First-principles data

[SevenNet-0+D3(BJ) (machine-learned potential)] AgCuSe4O10 (P-1, triclinic): B0 = 16 GPa
[DFT (PBEsol)] La4CSeS2 (P2/m, monoclinic): B0 = 87 GPa
[MACE-MPA-0 (machine-learned potential)] Ga2Pd2CaSr (P-3m1, trigonal): B0 = 47 GPa
[PET-OMat-S (machine-learned potential)] Ag4TiTe2S2 (C2): B0 = 38 GPa
[DFT-LDA] LaCaS2 (P4/mmm, tetragonal): B0 = 82 GPa
[DFT (PBEsol)] TiZrGe (P4/nmm, tetragonal): B0 = 139 GPa
[MACE-MPA-0 (machine-learned potential)] YLi2NaP2 (P-3m1, trigonal): B0 = 52 GPa
[HSEsol] AlIn4PAs4 (Imm2, orthorhombic): B0 = 68 GPa